{"formula": "pristine Ru(0001)", "case": "surface Ru atom (bonded to 9 Ru, and to F of the adsorbate; level with the adsorbate-free surface's top heavy atom; one of 3 alike) beside reacted SF4 (split into F3S (on Ru) and F (on Ru)), θ = 0.99 nm⁻²", "xc": "r2SCAN+rVV10", "remark": "other products may be lower", "shortest bond length Ru-Ru [Å]": 2.58, "longest bond length Ru-Ru [Å]": 2.73, "bond length Ru-F (to the adsorbate) [Å]": 2.25}